First-principles data

The N-N pair (N$_\text{O}$–N$_\text{O}$) in InGaZnO$_4$ (IGZO) [P2/m, no. 10] (Ga and Zn ordered in rows, charge +2, spin 1, on the O site with 2 Ga and 2 Zn at a mean 1.99 Å and the O site with 3 In and 1 Zn at a mean 2.12 Å, about C1 symmetry, nucleus: Zn with 3 O at 1.89 to 2.02 Å and 2 N at 2.01 to 2.19 Å, 2.01 Å from the atom with the most spin) was studied in r2SCAN on HSE06 geometries (remark: the ground state is unsure; the isotropic part lacks core polarization), where its ⁶⁷Zn isotropic hyperfine interaction A$_{iso}$ equals -12.2 MHz and its Zn-67 anisotropic HFCC A$_{dip}$ (A∥ = A$_{iso}$ + 2A_dip) equals 3.05 MHz. Within HSE06, the P-N pair (P$_\text{N}$–N$_\text{i}$) in hexagonal gallium(III) nitride (charge 0, spin 1/2, about Cs symmetry, nucleus: Ga with 4 N at 1.91 to 1.96 Å, 4.7 Å from the atom with the most spin, mean of 2 alike) (remark: the isotropic part lacks core polarization) is found to have a principal value of A(⁶⁹Ga) closest to zero of 21.8 MHz, a ⁶⁹Ga A-tensor eigenvalue of intermediate magnitude of 21.9 MHz and a principal value of A(⁶⁹Ga) with the greatest magnitude of 28.3 MHz. the reaction CpH* → (Cp)* + H* on Al/Cu-terminated θ-CuAl2(101) was studied in r2SCAN+rVV10//rev-vdW-DF2 (remark: not checked against measurements), where its reaction energy for separately adsorbed reactants and products equals -0.47 eV. An In atom (bonded to 6 O; 3.81 Å from the defect) at an O vacancy holding two H (charge 0; as two H on metals; the missing O was bonded to 2 In, 1 Ga and 1 Zn; nearest metals Zn at 1.7 Å, Ga at 2.0 Å, In at 2.8 Å, In at 2.8 Å and In at 3.2 Å) in amorphous In-Ga-Zn oxide (In:Ga:Zn = 3:2:1) was studied in LAK on r2SCAN geometries (remark: such values missed their lab check, which had only other elements; a learned potential made the glass; includes a lasting rearrangement of the glass), where its QCC C_Q for In-115 equals 252 MHz. A Ti atom (in Cl3Ti; bonded to 3 Cl, and to 3 O of the surface) of the adsorbed product of the step O-H* + TiCl4 → O-TiCl3* + HCl on amorphous Ta$_2$O$_5$ surface at a coverage of 4.7 OH per nm² (adsorbate coverage of 0.79 per nm²) was studied in r2SCAN ΔSCF on r2SCAN+rVV10 geometries (remark: not checked against measurements; one small patch, and a learned potential made the glass; the surface is metastable, as it has a lower form; the product may have lower forms; less sure, as electrons probably drifted into a level that the hole pulls down; less sure for a transition metal in a compound), where its Ti 2p3/2 BE shift from Ti with 4 bonded Cl neighbors in TiCl$_4$ vapor equals -2.10 eV and its Ti 2p3/2 core-level shift minus its initial-state part, relative to Ti bonded to 4 Cl in gas-phase TiCl$_4$ equals -1.46 eV. Within r2SCAN+rVV10//rev-vdW-DF2, the reaction Co(iPr-amd)2* + O* → Co(CH3CH(CH2)NC(CH3)NCH(CH3)CH3)(iPr-amd)* + OH* on Co(0001) (iPr-amd: N,N'-diisopropylacetamidinate) (remark: the same calculation in rev-vdW-DF2 missed its lab check; its magnetic state may differ from rev-vdW-DF2's) is found to have an activation barrier with respect to the separately adsorbed reactants of 0.92 eV. A (111)-oriented surface of LiF (lithium fluoride) [Fm-3m, no. 225] (16.1 Å thick slab, stepped cut, 5.64 × 5.64 Å surface cell, γ = 60°, Li atom 1.60 Å below the topmost atom on one of the two faces) was studied in r2SCAN (remark: a lower structure may be missing; may depend on the slab's thickness), where its Bader effective charge Q equals 0.91 e and its minimum Li-F distance equals 1.856 Å. H$_3$PO$_4$(aq) cleavage of the Si-O linkage in SiF$_3$-OAl(OH)$_3$⁻, a cluster representing Al silicate (3 additional explicit water molecules, 1 M etchant, associative mechanism) was studied in r2SCAN-D4/SMD//B3LYP-D4 (remark: this method missed its lab check; the change with temperature is unreliable; the metal has fewer neighbors than in many solids, so may react far more easily than its film; the metal may hold too few waters; forms with a further bridge, which can be much lower, were left out), where its log10 k (Eyring, per bond, k in s⁻¹, 80 °C, 1 M etchant) equals 6.0 and its log10 k (Eyring, per bond, k in s⁻¹, 160 °C, 1 M etchant) equals 6.4. Within r2SCAN+rVV10, the removal of one surface atom as H2O(g) on (010) surface of α-MoO$_3$ with 10.8 HCl per nm² adsorbed on the clean surface (1.29 nm^2 surface supercell) (remark: not checked against measurements; a rebuilt layer, which a real surface needn't reach; an upper bound; the slab may be too thin) is found to have a removal energy of the most easily removed site found, with surface species providing any ligands of 0.68 eV. N$_2$O on an otherwise clean Ni(111) surface (1.20 intact molecules per nm²) was studied in r2SCAN+rVV10 (remark: at best metastable, as a reacted form is lower in r2SCAN+rVV10), where its d$_{min}$(N_ads-Ni_surf) equals 1.84 Å, its d$_{min}$(O_ads-Ni_surf) equals 1.93 Å, its maximum change in N–N bond length upon adsorption equals 0.178 Å and its largest N-O bond length change upon adsorption equals 0.160 Å. gaseous TaH2(SiH3)Cp2 was studied in ωB97X-D3(BJ), where its dipole moment equals 5.20 D. Within ωB97X-D3(BJ), the gas-phase reaction Mo(N(CH$_3$)$_2$)4 + Si$_2$H$_6$ → MoH(N(CH$_3$)$_2$)3 + CH$_3$N(CH$_3$)SiH$_2$SiH$_3$ is found to have a singlet TS entropy relative to isolated reactants (T = 298 K, p = 1 bar) of -193.6 J/(mol K) and a ΔZPE‡ (singlet, relative to separated reactants) of 14.1 kJ mol⁻¹. Within RPBE//rev-vdW-DF2, the reaction Co(Me-amd)* + H* → Co* + HMe-amd* on Co/Si-terminated CoSi2(110) (HMe-amd: N,N'-dimethylacetamidine, Me-amd: N,N'-dimethylacetamidinate) (remark: this method puts whole depositions too far uphill) is found to have a reaction energy for separately adsorbed reactants and products of -0.23 eV. Within a collision-limit estimate on r2SCAN-D4//PBE0-D3(BJ), the gas-phase reaction HfCl3(OSiH3) → HfCl2(OSiH3) + Cl (remark: not checked against measurements) is found to have a common logarithm of an upper bound on the high-pressure-limit rate constant in s⁻¹ at 200 °C of -38.8, a common logarithm of an upper bound on the high-pressure-limit rate constant in s⁻¹ at 300 °C of -29.0 and a common logarithm of an upper bound on the high-pressure-limit rate constant in s⁻¹ at 400 °C of -22.1. An O atom (bonded to 1 Ga and 3 Zn; 2.74 Å from the defect) at an O vacancy (charge 0; the missing O was bonded to 1 Ga and 3 Zn; nearest metals Ga at 1.4 Å, Zn at 1.7 Å, Zn at 1.8 Å, Zn at 2.5 Å and Zn at 3.5 Å) in amorphous phase of In-Ga-Zn-O with 1:3:6 cation stoichiometry was studied in LAK on r2SCAN geometries (remark: such values missed their lab check; a learned potential made the glass), where its C_Q(¹⁷O) equals -2.88 MHz. AlH$_3$Cl* → AlH$_3$* + Cl* on Al/Cu-terminated η2-CuAl(001) (axes b < c < a) was studied in optB88-vdW//rev-vdW-DF2 (remark: this method puts whole depositions too far uphill), where its reaction energy for separately adsorbed reactants and products equals 0.12 eV. a Si-site vacancy close to the SiO$_2$/Si$_{0.75}$Ge$_{0.25}$(001) interface with relaxed Si$_{0.75}$Ge$_{0.25}$ (1.2 Å into the Si0.75Ge0.25 from interface 1, at a site bonded to 1 Ge + 1 O + 2 Si) was studied in HSE06 (remark: one site in one model; its rebonding leaves an atom further out short of a bond), where its total spin magnetic moment (q = -2) equals 0.00 μB and its shortest Si–Ge separation across the vacancy, charge state -2 equals 2.55 Å. Within r2SCAN, (111) cleavage through a layer of substitutional Zn on Ir sites in Ir (iridium) [Fm-3m, no. 225] (3.91 Zn atoms/nm² (1 per 4 primitive surface cells), charge-neutral supercell, cleaved between atomic layers 2.22 Å apart) is found to have a rigid separation energy in the large-separation limit of 5.009 J/m^2. a polar Pca2_1 HfO$_2$(001) slab between the Ti faces of two TiN(111) electrodes shorted together (8 cation planes thick, rock-salt TiN strained to fit the film, abrupt single-domain model, polarization counted from cubic fluorite, with 1/2 O added and 1/2 H added for each outermost cation at its top interface, at the top electrode) was studied in PBEsol on r2SCAN+rVV10 geometries (remark: the same calculation in r2SCAN+rVV10 missed its lab check; includes any change in the interface's bonding), where its ferroelectric modulation of the electron barrier height (polarisation away from minus towards the electrode) equals -0.07 eV. Within HISS, W on Hf's site next to a vacancy of Hf in monoclinic HfO2 [P21/c] (net spin 1 μB at charge -1 and 0 μB at charge -2) (remark: one charge is never the lowest (negative U); such values missed their lab check) is found to have a vertical luminescence energy for conduction-band electron capture, initial defect charge -1 of 2.75 eV and an optical ionization energy (vertical) for electron detrapping from charge -2 of 6.12 eV. polar orthorhombic (Pca21) HfO$_2$ with Y on 6.25% of the cation sites and compensating vacancies on 1.56% of the O sites (biaxially strained (0%) (111) film, single Hf$_{30}$Y$_2$O$_{63}$ SQS, coherent polarization reversal, O-crossing path through Pbcm (cation planes traversed)) was studied in r2SCAN+rVV10 (remark: this method missed its lab check; real films switch at far lower fields), where its intrinsic coercive field for forward switching, from the steepest slope of the energy path equals 19.1 MV/cm and its ideal coercive field from the steepest point of the switching energy profile, backward equals 18.1 MV/cm. H$_3$O⁺-mediated Ge–O bond hydrolysis in GeH(SiH$_3$)$_2$–OH (SiGe cluster model) in aqueous solution (3 additional explicit water molecules, 1 M etchant, associative mechanism) was studied in ωB97M-V/SMD//B3LYP-D4 (remark: this method missed its lab check), where its relative electronic energy of the pre-reactive complex (separated reactants set to zero) equals -42.9 kJ mol⁻¹, its electronic energy of TS1 (Ge–O bond formation and H transfer) relative to the separated reactants equals -29.2 kJ mol⁻¹, its electronic energy ΔE of the addition intermediate referenced to the free reactants equals -42.2 kJ mol⁻¹, its relative electronic energy of transition state 2 (Ge-O scission and H transfer, separated reactants as zero) equals -28.7 kJ mol⁻¹ and its relative electronic energy of the product complex (separated reactants set to zero) equals -44.3 kJ mol⁻¹. A surface O atom (bonded to 3 La, and to W of the adsorbate; 0.7 Å below the adsorbate-free surface's top heavy atom) beside the adsorbed product of the step O-H* + WF6 → O-WF5* + HF on hexagonal La$_2$O$_3$(0001) hydroxylated to 10.0 OH groups/nm² (adsorbate coverage of 0.83 per nm²) was studied in r2SCAN ΔSCF on r2SCAN+rVV10 geometries (remark: its lab check passed, but had no case like this; one of several forms of this termination; the surface is metastable, as it has a lower form; the product may have lower forms; a little less sure, as it converged slowly), where its O 1s core ionization energy (relative to the vacuum level of the surface with no adsorbate, calibrated using one experimental peak) equals 533.96 eV. The recoil ejection of SiF from the surface of Si(111), with one Cl on each top Si atom, then modified (Cl replaced by F: 5.2 per nm²) (kick along the outward normal to the group SiF as a whole, which has 3 Si-Si bonds to the surface and whose Si lies 2.06 Å below the highest atom, 1.15 nm² cell at 0 K) was studied in r2SCAN+rVV10 on r2SCAN geometries (remark: the same calculation in r2SCAN missed its lab check on differences between elements' cohesive energies), where its frozen-geometry removal energy E$_{rem}$ of neutral SiF equals 6.33 eV. Within optB86b-vdW on r2SCAN geometries, Al-site Ga (Ga$_\text{Al}$) in RuAl (ruthenium aluminide) [Pm-3m, no. 221] (remark: not checked against measurements) is found to have a heat of solution of gallium (references: bulk Ga and bulk Al) of 0.69 eV. substitutional Ru on Mo sites at the (114)[1-10] symmetric tilt grain boundary of C11b-MoSi$_2$ (one segregated atom for every 0.81 nm² of boundary) was studied in PBEsol (remark: not checked against measurements), where its minimum segregation energy over all sites, relative to a substitutional site in bulk MoSi$_2$ (negative if bound) equals -1.02 eV. Within rev-vdW-DF2, the band of the O-H stretch of weakly hydrogen-bonded OH bonded to Si (one mode per cell) at the reacting site before the step O-Ru(C5H5)(CO)2* + H2O → O-Ru(OH)(CO)2* + CpH (earlier: RuCpEt(CO)2 binds at O-H and loses Et as C2H6) on α-cristobalite SiO$_2$(101) with a single-silanol density of 4.9 nm⁻² (supercell cross-section 1.6 nm²) (remark: such values missed their lab check in r2SCAN+rVV10) is found to have a harmonic vibrational frequency of 3693 cm^-1. Within r2SCAN on HSE06 geometries, the Mg-Ti pair (Mg$_\text{Al}$–Ti$_\text{Al}$) in w-aluminum nitride (charge -1, spin 1/2, about Cs symmetry, nucleus: Ti with 4 N at 1.90 to 2.09 Å, part of the defect and with the most spin) (remark: transition-metal guests' couplings missed their lab check; much of the isotropic part may be the PAW potential's error; the orbital term is left out, and may be large; in a test radical the isotropic part was over 25% off the all-electron value) is found to have an isotropic part of the ⁴⁷Ti hyperfine tensor of 25.2 MHz. An O atom (bonded to 1 H at 0.96 Å and 1 Si at 1.65 Å with an angle of 115°; bonded to the added H; 1.3 Å into the amorphous SiO2 from the interface) at interstitial H (charge +1; 2.1 Å into the amorphous SiO2 from the interface) in a stack of orthorhombic Hf$_{0.5}$Zr$_{0.5}$O$_2$(100) film on an amorphous SiO$_2$ substrate was studied in HSE06 ΔSCF (remark: atoms' shifts narrowly missed their lab check; one small model of the interface; the alloy is an ordered stand-in; includes this model's interface dipole), where its chemical shift of the O 1s line relative to its mean in defect-free orthorhombic Hf$_{0.5}$Zr$_{0.5}$O$_2$ equals 2.19 eV. Within r2SCAN+rVV10, antipolar Pbca ZrO$_2$ co-doped with 6.25% Ta on the cation sublattice and 3.12% N on the anion sublattice (zero pressure, one Zr$_{30}$Ta$_2$O$_{62}$N$_2$ SQS) is found to have a volume per cation of 33.50 Å^3. Within r2SCAN, Be at an W site in a-W$_2$C (mean value over the sites sampled) (remark: not checked against measurements; a learned potential made the glass; some hops differ from the host atom's; sites were chosen for an easy hop of the host's atom) is found to have a defect-pair binding energy with a neighbouring V_W (positive: attractive, negative: repulsive) of -0.21 eV and a ΔQ relative to W self-diffusion (ΔE$_m$ − E$_b$, vacancy mechanism, E$_b$ > 0 for attraction) of -0.26 eV. Within PBEsol on r2SCAN geometries, amorphous MgSiO$_3$ with one added Co atom (charge +1, Fermi level at the gap centre, ⟨lowest-energy site⟩ averaged over the simulation cells) (remark: not checked against measurements; a learned potential made the glass; the glass settled further in some cells) is found to have a solution energy relative to bulk Co of 2.30 eV and an insertion energy relative to an isolated Co atom of -3.52 eV.